Calculated properties

Task: estimate the B3LYP-D4/C-PCM with 12 explicit outer waters result for the neutral complex [NbO(C<sub>2</sub>H<sub>4</sub>NO<sub>2</sub>)(OH)<sub>2</sub>(H<sub>2</sub>O)] in water (octahedral, singlet, ligand bound by 1 amine N and 1 carboxyl O; ligand, in any protonation state: glycinate).
Answer: mean bond length from Nb to the ligand's carboxyl O 2.099 Å, mean bond length from Nb to the ligand's amine N 2.317 Å, mean bond length from Nb to oxo 1.739 Å, mean bond length from Nb to hydroxide 1.942 Å, mean bond length from Nb to water 2.420 Å and number of hydrogen bonds donated to the outer waters 4

Task: estimate the transition-state theory on optB88-vdW//r²SCAN+rVV10 result for the reaction [C6H5N]H* + Mo(NtBu)2(NMe2)2 → [C6H5N]Mo(NtBu)2(NMe2)* + HNMe2 (Mo(NtBu)2(NMe2)2 = bis(tert-butylimido)bis(dimethylamido)molybdenum) at a full inhibitor layer of aniline (bound by aniline → C6H6N* + ½ H2; 4.5 per nm²), less one molecule per cell, on pristine (100) surface of TiN (10 Pa gas pressure, 1.78 nm² cell) (remark: not checked against measurements; an unconfirmed saddle; with estimated vibrations).
Answer: log10 of the net rate per site in s⁻¹, ignoring competing reactions (150 °C) -18.7, log10 of the net rate per site in s⁻¹, ignoring competing reactions (250 °C) -15.7 and log10 of the net rate per site in s⁻¹, ignoring competing reactions (350 °C) -13.6

Q: What does ωB97M-V//PBE0-D3(BJ) give for the gas-phase reaction SnMe3(NMe2) → SnHMe3 + MeN=CH2 (remark: not checked against measurements)?
A: The reaction enthalpy at 298 K is 90.5 kJ/mol, the Gibbs energy of reaction at 298 K and 1 bar is 44 kJ/mol, the Gibbs energy of reaction at 500 K and 1 bar is 10 kJ/mol and the Gibbs energy of reaction at 700 K and 1 bar is -24 kJ/mol.

Task: estimate the r²SCAN result for interstitial Na in a bond-switching model of normal-density amorphous SiO<sub>2</sub> (lowest-energy site per supercell, averaged over supercells) (remark: not checked against measurements; the glass is a bond-switching model; charge or spin leaves the guest in some cells).
Answer: transition level above valence band (+1/0) 5.80 eV

Task: estimate the HSE06 on r²SCAN geometries result for an O atom (bonded to 3 In; to 3 In and 1 Ga without the defect; 2.81 Å from the defect) at an O vacancy (charge +2; the missing O was bonded to 2 In and 2 Ga; nearest metals Ga at 2.2 Å, In at 2.3 Å, In at 2.5 Å, Ga at 2.8 Å and Zn at 3.3 Å) in amorphous In-Ga-Zn oxide (In:Ga:Zn = 4:1:1) (remark: such values missed their lab check; a learned potential made the glass; includes a lasting rearrangement of the glass).
Answer: quadrupole coupling C_Q of ¹⁷O 6.19 MHz

Task: estimate the RPBE + dilute-defect thermodynamics result for an Al vacancy (V<sub>Al</sub>) in AlOs (Pm-3m) (remark: not checked against measurements).
Answer: effective formation energy at low temperature (stoichiometric crystal) 3.19 eV

Q: What does transition-state theory with Eckart tunneling on r²SCAN-D4//ωB97X-D3(BJ) give for the gas-phase reaction Hf(CH3O)(MeCp)2(CH3) + SiH3NHSiH3 → Hf(N(SiH3)2)(MeCp)2(CH3) + CH3OH (second reactant: a molecular model of an imide bridge; surface modeled: silicon nitride) (remark: not checked against measurements)?
A: The log10 of the rate constant in cm³ molecule⁻¹ s⁻¹ (100 °C, high-pressure limit) is -25.9, the log10 of the rate constant in cm³ molecule⁻¹ s⁻¹ (200 °C, high-pressure limit) is -24.1, the log10 of the rate constant in cm³ molecule⁻¹ s⁻¹ (300 °C, high-pressure limit) is -22.9 and the log10 of the rate constant in cm³ molecule⁻¹ s⁻¹ (400 °C, high-pressure limit) is -22.0.

Q: What does r²SCAN+rVV10 give for a gain peak (mostly the C-H stretch of CH bonded to two C and Ru) in the infrared difference spectrum (after less before, reacting groups only, field normal to the surface, 20 cm-1 line width) of the step O-H* + RuCp2 → O-Ru(C5H5)* + CpH on (101)-oriented alpha-cristobalite SiO<sub>2</sub> with 4.9 Q3 Si-OH surface sites per nm² (lateral cell size 1.6 nm²) (remark: such values missed their lab check in r2SCAN+rVV10; the product may have lower forms)?
A: The harmonic wavenumber is 3216 cm-1.

Q: What does CCSD(T)//ωB97X-D3(BJ) give for the gas-phase dissociative ionization e⁻ + ZnH(OEt) → ZnH + OEt⁺ (rearranged) + 2 e⁻ (remark: not checked against measurements)?
A: The thermochemical threshold energy at 0 K is 10.25 eV.

Task: estimate the r²SCAN-D4//ωB97X-D3(BJ) result for the polar dissociation of an isolated SiH<sub>2</sub>(AsH<sub>3</sub>) molecule to SiH<sub>2</sub>⁻ and AsH<sub>3</sub>⁺ by electron impact (remark: not checked against measurements).
Answer: thermochemical threshold energy at 0 K 9.31 eV

Q: What does r²SCAN give for an O atom (bonded to 3 In; 2.58 Å from the defect) at interstitial H (charge -1; as a hydroxyl; nearest metals In at 2.6 Å, In at 2.6 Å, In at 2.8 Å, In at 2.9 Å and In at 3.0 Å) in amorphous InGaZnO_x (In/Ga/Zn molar ratio 10/1/1) (remark: not checked against measurements; a learned potential made the glass; it may ionize in a larger cell; metals trap two of the electrons, and in HSE06 such forms are almost never as stable as charge +1; includes a lasting rearrangement of the glass; without the cell's charged background, about 0.2 eV higher per unit of positive charge; with the core hole its sign may differ)?
A: The initial-state O 1s binding-energy shift (relative to its element's mean in the defect-free film) is -0.15 eV and the initial-state O 1s binding-energy shift (relative to the same atom without the defect) is -0.67 eV.

Task: estimate the a collision-limit estimate on ωB97M-V//PBE0-D3(BJ) result for the gas-phase reaction Zr(SiMe3)(NMe2)3 → Zr(NMe2)3 + SiMe3 (remark: not checked against measurements).
Answer: log10 of an upper bound on the high-pressure rate constant in s⁻¹ (200 °C) -10.2, log10 of an upper bound on the high-pressure rate constant in s⁻¹ (300 °C) -5.0 and log10 of an upper bound on the high-pressure rate constant in s⁻¹ (400 °C) -1.3

Q: What does HSE give for substitutional N on the O site in amorphous Ga-Zn-O (Ga:Zn = 1:2) (at an O site with original Zn–O bond lengths of 1.90, 1.92, 1.95 and 2.04 Å) (remark: a learned potential made the glass; not checked against measurements, and a related check on crystals missed; a single hole may be bound too weakly; one site in one model)?
A: The effective correlation energy U is 0.37 eV.

Task: estimate the scalar-relativistic r²SCAN result for the La + Tl system (two neutral atoms in free space) (lowest-energy state found, zero impact parameter, as a function of c.m. collision energy) (remark: not checked against measurements; r2SCAN's free La atom has a configuration that isn't the lowest in CCSD(T); lacks spin-orbit coupling, which matters here).
Answer: distance of closest approach (at 1 eV) 2.344 Å, distance of closest approach (at 3 eV) 2.186 Å, distance of closest approach (at 10 eV) 1.922 Å, distance of closest approach (at 30 eV) 1.636 Å and distance of closest approach (at 100 eV) 1.312 Å

Task: estimate the harmonic transition-state theory on optB88-vdW//rev-vdW-DF2 result for the reaction P2* → 2 P* on Si-terminated TaSi2(10-12) (remark: the same calculation in rev-vdW-DF2 missed its lab check on barriers).
Answer: log10 of the backward rate constant in s⁻¹ (300 °C, per site at unit coverages) 6.8

Q: What does r²SCAN+rVV10 give for the reaction Hf* + pyridine(g) → Hf(py)* (py = pyridine) at a top Hf atom (originally bonded to 4 O and 3 Cl) on m-HfO<sub>2</sub>(-111) chlorinated to 9.2 Cl per nm² (lateral cell area of 1.31 nm²) (remark: not checked against measurements; includes the strain of a crowded layer; may include a rearrangement of the surface)?
A: The reaction energy of the ligand's uptake is -1.69 eV.

Task: estimate the optB88-vdW//r²SCAN+rVV10 result for the reaction [C2H5O]* + Ru(tmm)(CO)3 → [C2H5O]Ru(tmm)(CO)2* + CO (Ru(tmm)(CO)3 = tricarbonyl(trimethylenemethane)ruthenium) at a full inhibitor layer of ethanol (bound by EtOH → C2H5O* + ½ H2; 5.7 per nm²), less one molecule per cell, on clean Ru(0001) (lateral cell area: 1.57 nm²) (remark: not checked against measurements).
Answer: reaction energy (from the separated reactants to the adsorbed products) -0.75 eV and reaction energy (from the separated reactants to the separated products) -0.40 eV

Task: estimate the r²SCAN ΔSCF on r²SCAN+rVV10 geometries result for a surface Ru atom (bonded to 6 Al and 4 Ru, and to O of the adsorbate; level with the adsorbate-free surface's top heavy atom) beside reacted Si(OEt)4 (split into C6H15O3Si (on Al and Ru) and C2H5O (on Al and Ru)) on bare, unpassivated (110) RuAl (θ = 1.00 nm⁻²) (remark: its lab check passed, but had no case like this; other products may be lower).
Answer: core-level Ru 3d5/2 binding-energy shift (relative to the substrate's own line) 0.08 eV, initial-state part of the Ru 3d5/2 shift (relative to the substrate's own line) 0.16 eV and final-state (screening) part of the Ru 3d5/2 shift (relative to the substrate's own line) -0.08 eV

Task: estimate the DFT-LDA result for monoclinic ZrO<sub>2</sub>, space group P21/c, with Ti substituted on 25% of the cation sublattice (zero stress, one Zr<sub>24</sub>Ti<sub>8</sub>O<sub>64</sub> special quasirandom structure (SQS)) (remark: not checked against measurements).
Answer: mean optical permittivity 5.81

Task: estimate the B2GP-PLYP-D3(BJ)//ωB97X-D3(BJ) result for the F⁻ + SiF(NH<sub>2</sub>)<sub>2</sub>⁺ ion-pair channel of gas-phase SiF<sub>2</sub>(NH<sub>2</sub>)<sub>2</sub> under electron impact (remark: not checked against measurements).
Answer: thermochemical threshold energy at 0 K 9.95 eV

Task: estimate the harmonic transition-state theory on r²SCAN+rVV10//rev-vdW-DF2 result for the dissociation of adsorbed SiClI<sub>2</sub> into adsorbed SiI<sub>2</sub> and Cl on the Co/Si-terminated CoSi(100) surface (remark: the same calculation in rev-vdW-DF2 missed its lab check on barriers; the slab's lower magnetic state isn't used).
Answer: log10 of the forward rate constant in s⁻¹ (200 °C) 8.6, log10 of the forward rate constant in s⁻¹ (300 °C) 9.3, log10 of the forward rate constant in s⁻¹ (400 °C) 9.8 and log10 of the backward rate constant in s⁻¹ (300 °C, per site at unit coverages) 6.8

Task: estimate the transition-state theory on r²SCAN+rVV10 result for the reaction Mo(PhEt)2 → C16H19Mo* + H* (by C-H scission; Mo(PhEt)2 = bis(ethylbenzene)molybdenum) at a full inhibitor layer of butanethiol (bound by BuSH → C4H9S* + ½ H2; 5.9 per nm²) on bare Mo(110) (1.54 nm² cell, gas at 10 Pa) (remark: not checked against measurements; a structure isn't fully relaxed; from a constrained structure, not a true saddle; the inhibitors move aside, over an unknown barrier; with estimated vibrations).
Answer: log10 of the reaction probability per collision (250 °C) -44.4

Task: estimate the r²SCAN result for polar o-HfO<sub>2</sub> with 6.25% of the cations replaced by Ce ((001) film with ε<sub>xx</sub> = ε<sub>yy</sub> = 0% in the film plane, one quasirandom Hf<sub>30</sub>Ce<sub>2</sub>O<sub>64</sub> supercell, monodomain, index 1 for the long axis, index 3 for the polarization direction relative to fluorite) (remark: not checked against measurements).
Answer: elastic constant C11 370 GPa, elastic constant C22 406 GPa, elastic constant C33 399 GPa, elastic constant C23 135 GPa, elastic constant C13 111 GPa and elastic constant C12 145 GPa

Task: estimate the DD-r²SCAN result for Ni on the Si site (Ni<sub>Si</sub>) in 3C-SiC (F-43m) (M<sub>tot</sub> = 2 μ_B at q = 0, M<sub>tot</sub> = 3 μ_B at q = -1) (remark: such values missed their lab check).
Answer: emission width at 0 K (electron capture at charge 0) 0.35 eV and emission width at 0 K (hole capture at charge -1) 0.34 eV